near-interfacial silicon vacancy in a SiO₂/Si₀.₇₅Ge₀.₂₅ heterostructure ((110) orientation, Si₀.₇₅Ge₀.₂₅ strained in plane to match silicon), at a depth of 0.8 Å in the Si₀.₇₅Ge₀.₂₅ from interface 2, with 1 O + 3 Si as nearest neighbors; DFT-HSE06 (remark: one site in one model; one charge is only metastable; includes a wider rearrangement of the stack; not converged with the cell's size; this method missed its lab check; includes rebonding); vertical charge transition level above the Si₀.₇₅Ge₀.₂₅ VBM (charge -2 → -1) 0.51 eV; relaxation energy after the vertical transition from charge -2 to -1 0.98 eV; mass-weighted distortion ΔQ (-1/-2) 14.7 amu^½ Å